Simulation summary

| Crystal | Symmetry | Functional | Result |
|---|---|---|---|
| SnPdRuSc | F-43m | r2SCAN meta-GGA | perceptual lightness L* 72; CIELAB red-green coordinate a* 0.00; colour coordinate b* 0.00; colour coordinate C* (CIELAB) 0.00 |
| Nb2YBa3O9 | P-3m1 | HSE06 hybrid DFT | calculated E_gap 0.0 eV |